{"formula": "Si-Ge bond oxidation by H2O2 + HF in water (SiGe, cluster model Si(GeH3)3-GeH3)", "case": "3 further explicit waters, etchant at 1 mol/L, its parts already together, one-step oxidation", "xc": "r2SCAN-D4/SMD//B3LYP-D4", "remark": "this method missed its lab check; ωB97M-V's barriers for Ge and SiGe are far above those from measured etch rates", "Gibbs energy of activation at 25 °C taken as the largest increase from the reactants or any preceding minimum [kJ mol⁻¹]": 100.1, "decadic logarithm of the Eyring–Polanyi rate per bond in s⁻¹ at 25 °C with the pre-formed etchant complex at 1 mol dm⁻³": -4.7}
{"formula": "scission of the boron–oxygen bond of B(OH)F-OSi(OH)3, a cluster model of borosilicate glass, by OH⁻ accompanied by N(CH3)4⁺ in water", "case": "3 further explicit waters, etchant at 1 mol/L, its parts already together, an alternative to the lowest path found, associative path", "xc": "ωB97M-V/SMD//B3LYP-D4", "remark": "this method missed its lab check", "Gibbs energy of activation at 25 °C taken as the largest increase from the reactants or any preceding minimum [kJ mol⁻¹]": 68.8}
{"formula": "the aqueous cleavage of the Si-N bond of SiF3-NHSiH3 (a cluster model of silicon nitride) by water", "case": "2 further explicit waters, in pure water, an alternative to the lowest path found, associative path", "xc": "PBE0-D3(BJ)/SMD//B3LYP-D4", "remark": "this method missed its lab check; rough, as a constrained structure stands in for a saddle; ωB97M-V's Si-N barriers are far below those from measured etch rates", "Gibbs energy of activation at 25 °C taken as the largest increase from the reactants or any preceding minimum [kJ mol⁻¹]": 38.0}
{"formula": "F⁻-induced Si–N bond scission in SiF3-NHSiF3 (a cluster representing silicon nitride) in water", "case": "3 further explicit waters, etchant at 1 mol/L, an alternative to the lowest path found, associative path", "xc": "ωB97M-V/SMD//B3LYP-D4", "remark": "this method missed its lab check; ωB97M-V's Si-N barriers are far below those from measured etch rates", "Gibbs energy of activation at 25 °C taken as the largest increase from the reactants or any preceding minimum [kJ mol⁻¹]": 57.0}
{"formula": "the aqueous cleavage of the Si-O bond of SiF3-OTi(OH)3 (a cluster model of a silicate of Ti) by OH⁻", "case": "3 further explicit waters, etchant at 1 mol/L, an alternative to the lowest path found, associative path", "xc": "PBE0-D3(BJ)/SMD//B3LYP-D4", "remark": "this method missed its lab check; the metal has fewer neighbors than in many solids, so may react far more easily than its film; the metal may hold too few waters; forms with a further bridge, which can be much lower, were left out", "Gibbs energy of activation at 25 °C taken as the largest increase from the reactants or any preceding minimum [kJ mol⁻¹]": 63.9}
{"formula": "Si-H oxidation in Si(SiH3)2F-H by H2O2 with HCl in water (Si cluster model)", "case": "3 further explicit waters, etchant at 1 mol/L, its parts already together, multistep oxidation", "xc": "LC-ωPBE-D3(BJ)/SMD//B3LYP-D4", "remark": "this method missed its lab check", "Gibbs energy of activation at 25 °C taken as the largest increase from the reactants or any preceding minimum [kJ mol⁻¹]": 132.6, "decadic logarithm of the Eyring–Polanyi rate per bond in s⁻¹ at 25 °C with the pre-formed etchant complex at 1 mol dm⁻³": -10.4}
{"formula": "Si-Si bond scission by HF(aq) in SiF3-Si(SiH3)(GeH3)2 (a molecular model of SiGe)", "case": "3 further explicit waters, etchant at 1 mol/L, associative path", "xc": "LC-ωPBE-D3(BJ)/SMD//B3LYP-D4", "remark": "this method missed its lab check; B3LYP-D4 and ωB97M-V disagree, so the saddle may be misplaced; a lower path may exist", "Gibbs energy of activation at 25 °C taken as the largest increase from the reactants or any preceding minimum [kJ mol⁻¹]": 104.8, "log10 of the Eyring rate constant per bond (s⁻¹) at 25 °C and 1 M etchant": -5.6}
{"formula": "water-induced Si–C bond rupture in a low-κ organosilicate modeled as a Si(OH)3-CH3 cluster in aqueous solution", "case": "6 further explicit waters, in pure water, an alternative to the lowest path found, direct path with no adduct", "xc": "ωB97M-V/SMD//B3LYP-D4", "remark": "this method missed its lab check", "Gibbs energy of activation at 25 °C taken as the largest increase from the reactants or any preceding minimum [kJ mol⁻¹]": 211.4}
{"formula": "aqueous oxidation of the Si-As bond of SiF3-AsH2 (a cluster model of arsenic-doped silicon) by HO2⁻", "case": "3 further explicit waters, etchant at 1 mol/L, multistep oxidation", "xc": "ωB97M-V/C-PCM//B3LYP-D4", "remark": "this method missed its lab check", "Gibbs energy of activation at 25 °C taken as the largest increase from the reactants or any preceding minimum [kJ mol⁻¹]": 45.7, "log10 of the Eyring rate constant per bond (s⁻¹) at 25 °C and 1 M etchant": 4.8}
{"formula": "Si–O bond cleavage in SiF3-OZr(OH)3 (zirconium silicate cluster model) by OH⁻ in aqueous solution", "case": "3 further explicit waters, etchant at 1 mol/L, an alternative to the lowest path found, associative path", "xc": "ωB97M-V/SMD//B3LYP-D4", "remark": "this method missed its lab check; the metal has fewer neighbors than in many solids, so may react far more easily than its film; the metal may hold too few waters; forms with a further bridge, which can be much lower, were left out", "Gibbs energy of activation at 25 °C taken as the largest increase from the reactants or any preceding minimum [kJ mol⁻¹]": 64.3}
{"formula": "wet-chemical oxidation of silicon by an aqueous HF/H2O2 mixture as modeled at the Si-Si bond of the SiH(SiH3)F-SiH3 cluster", "case": "3 further explicit waters, etchant at 1 mol/L, its parts already together, multistep oxidation", "xc": "ωB97M-V/C-PCM//B3LYP-D4", "remark": "this method missed its lab check", "Gibbs energy of activation at 25 °C taken as the largest increase from the reactants or any preceding minimum [kJ mol⁻¹]": 91.2, "decadic logarithm of the Eyring–Polanyi rate per bond in s⁻¹ at 25 °C with the pre-formed etchant complex at 1 mol dm⁻³": -3.2}
{"formula": "aqueous-phase reaction of HF, with H3O⁺, on Si(OH)3-H that breaks its Si-H bond", "case": "3 further explicit waters, etchant at 1 mol/L, its parts already together, associative path", "xc": "PBE0-D3(BJ)/SMD//B3LYP-D4", "remark": "this method missed its lab check", "Gibbs energy of activation at 25 °C taken as the largest increase from the reactants or any preceding minimum [kJ mol⁻¹]": 69.8, "decadic logarithm of the Eyring–Polanyi rate per bond in s⁻¹ at 25 °C with the pre-formed etchant complex at 1 mol dm⁻³": 0.6}
{"formula": "the aqueous cleavage of the Hf-O bond of HfF3-OHf(OH)3 (a cluster model of HfO2) by HF2⁻", "case": "3 further explicit waters, etchant at 1 mol/L, a path on which the metal first binds the new group", "xc": "LC-ωPBE-D3(BJ)/SMD//B3LYP-D4", "remark": "this method missed its lab check; the metal has fewer neighbors than in many solids, so may react far more easily than its film; the metal may hold too few waters; ωB97M-V's barriers on metals are below measured ones; forms with a further bridge, which can be much lower, were left out", "Gibbs energy of activation at 25 °C taken as the largest increase from the reactants or any preceding minimum [kJ mol⁻¹]": 60.1, "log10 of the Eyring rate constant per bond (s⁻¹) at 25 °C and 1 M etchant": 2.3}
{"formula": "water-induced Si–O bond rupture in a low-κ organosilicate modeled as a Si(CH3)2(OH)-OH cluster in aqueous solution", "case": "3 further explicit waters, in pure water, an alternative to the lowest path found, direct path with no adduct", "xc": "PBE0-D3(BJ)/SMD//B3LYP-D4", "remark": "this method missed its lab check", "Gibbs energy of activation at 25 °C taken as the largest increase from the reactants or any preceding minimum [kJ mol⁻¹]": 136.6}
{"formula": "the aqueous oxidation of the Si-H bond of Si(SiH3)(OH)2-H (a cluster model of silicon) by H2O2 with HCl", "case": "3 further explicit waters, etchant at 1 mol/L, its parts already together, multistep oxidation", "xc": "ωB97M-V/C-PCM//B3LYP-D4", "remark": "this method missed its lab check", "Gibbs energy of activation at 25 °C taken as the largest increase from the reactants or any preceding minimum [kJ mol⁻¹]": 102.7, "decadic logarithm of the Eyring–Polanyi rate per bond in s⁻¹ at 25 °C with the pre-formed etchant complex at 1 mol dm⁻³": -5.2}
{"formula": "aqueous H2O2 with NH3 oxidizing the Ge-Ge bond of the germanium model cluster Ge(OH)3-GeH3", "case": "3 further explicit waters, etchant at 1 mol/L, its parts already together, multistep oxidation", "xc": "LC-ωPBE-D3(BJ)/SMD//B3LYP-D4", "remark": "this method missed its lab check; ωB97M-V's barriers for Ge and SiGe are far above those from measured etch rates", "Gibbs energy of activation at 25 °C taken as the largest increase from the reactants or any preceding minimum [kJ mol⁻¹]": 131.3, "decadic logarithm of the Eyring–Polanyi rate per bond in s⁻¹ at 25 °C with the pre-formed etchant complex at 1 mol dm⁻³": -10.2}
{"formula": "the aqueous cleavage of the Si-O bond of Si(CH3)2-O in the ring Si(CH3)2O(SiH2O)3 (a cluster model of a low-k organosilicate) by water", "case": "3 further explicit waters, in pure water, an alternative to the lowest path found, associative path", "xc": "PBE0-D3(BJ)/SMD//B3LYP-D4", "remark": "this method missed its lab check", "Gibbs energy of activation at 25 °C taken as the largest increase from the reactants or any preceding minimum [kJ mol⁻¹]": 135.3}
{"formula": "HF attack on a Ge(OH)F2-SiH3 cluster representing SiGe with Ge–Si bond rupture in aqueous medium", "case": "3 further explicit waters, etchant at 1 mol/L, an alternative to the lowest path found, associative path", "xc": "LC-ωPBE-D3(BJ)/SMD//B3LYP-D4", "remark": "this method missed its lab check; ωB97M-V's barriers for Ge and SiGe are far above those from measured etch rates", "Gibbs energy of activation at 25 °C taken as the largest increase from the reactants or any preceding minimum [kJ mol⁻¹]": 198.1}
{"formula": "the aqueous cleavage of the Si-N bond of SiF3-N(SiH3)2 (a cluster model of silicon nitride) by water", "case": "2 further explicit waters, in pure water, an alternative to the lowest path found, associative path", "xc": "r2SCAN-D4/SMD//B3LYP-D4", "remark": "this method missed its lab check; ωB97M-V's Si-N barriers are far below those from measured etch rates", "Gibbs energy of activation at 25 °C taken as the largest increase from the reactants or any preceding minimum [kJ mol⁻¹]": 39.8}
{"formula": "aqueous Ge–Si oxidation reaction between H2O2 and the GeH2(SiH3)–SiH3 molecular cluster model of SiGe", "case": "2 further explicit waters, etchant at 1 mol/L, multistep oxidation", "xc": "ωB97M-V/C-PCM//B3LYP-D4", "remark": "this method missed its lab check; ωB97M-V's barriers for Ge and SiGe are far above those from measured etch rates", "Gibbs energy of activation at 25 °C taken as the largest increase from the reactants or any preceding minimum [kJ mol⁻¹]": 147.9, "log10 of the Eyring rate constant per bond (s⁻¹) at 25 °C and 1 M etchant": -13.1}
{"formula": "Si–Si oxidation by HO2⁻(aq) in silicon modeled as the Si(SiH3)F2-SiH3 cluster", "case": "2 further explicit waters, etchant at 1 mol/L, multistep oxidation", "xc": "ωB97M-V/C-PCM//B3LYP-D4", "remark": "this method missed its lab check", "Gibbs energy of activation at 25 °C taken as the largest increase from the reactants or any preceding minimum [kJ mol⁻¹]": 30.1, "log10 of the Eyring rate constant per bond (s⁻¹) at 25 °C and 1 M etchant": 7.5}
{"formula": "Si(OSiH3)F2–OSiH3 + H2O (aqueous Si–O cleavage, SiO2 cluster model)", "case": "no further explicit waters, etchant at 1 mol/L, an alternative to the lowest path found, associative path", "xc": "DLPNO-CCSD(T)/CBS//B3LYP-D4 plus ωB97M-V/SMD solvation", "remark": "this method missed its lab check", "Gibbs energy of activation at 25 °C taken as the largest increase from the reactants or any preceding minimum [kJ mol⁻¹]": 139.2}
{"formula": "the aqueous cleavage of the Si-Si bond of SiF3-Si(SiH3)(GeH3)2 (a cluster model of SiGe) by F⁻", "case": "3 further explicit waters, etchant at 1 mol/L, an alternative to the lowest path found, associative path", "xc": "LC-ωPBE-D3(BJ)/SMD//B3LYP-D4", "remark": "this method missed its lab check; rough, as a constrained structure stands in for a saddle", "Gibbs energy of activation at 25 °C taken as the largest increase from the reactants or any preceding minimum [kJ mol⁻¹]": 70.6}
{"formula": "aqueous cleavage of the Si-H bond of SiF3-H by F⁻ with NH4⁺", "case": "3 further explicit waters, etchant at 1 mol/L, its parts already together, an alternative to the lowest path found, associative path", "xc": "r2SCAN-D4/SMD//B3LYP-D4", "remark": "this method missed its lab check; rough, as a constrained structure stands in for a saddle", "Gibbs energy of activation at 25 °C taken as the largest increase from the reactants or any preceding minimum [kJ mol⁻¹]": 55.4}